{"formula": "Hg2NpO4", "sg": "P-1", "xc": "r2SCAN+rVV10", "magnetic moment per atom [μB per atom]": 0.00}
{"formula": "YSc7In8Se16", "sg": "C2/m", "case": "(13-1) surface", "xc": "r²SCAN", "surface energy [J/m²]": 0.39}
{"formula": "La6In2O", "sg": "Fm-3m", "xc": "r2SCAN+rVV10", "remark": "the magnetic order is undecided", "magnetic moment per atom [μB per atom]": 0.00}
{"formula": "Mn16NiRh15Si16", "sg": "Cm", "xc": "r²SCAN", "average volume per atom [Å^3/atom]": 13.8}